Computed values

We ran G0W0 from r2SCAN (with r2SCAN's spin-orbit coupling added) on strontium arsenate (space group R-3m, No. 166) and found that its calculated least direct gap by G0W0 with spin-orbit coupling is 7.38 eV and its calculated excess of the least direct gap over the band gap by G0W0 with spin-orbit coupling is 0.06 eV.

We ran G0W0 from r2SCAN on aluminum oxyfluoride (space group Pnma, No. 62) and found that its calculated least direct gap by G0W0 with spin-orbit coupling is 9.40 eV and its calculated excess of the least direct gap over the band gap by G0W0 with spin-orbit coupling is 0.00 eV.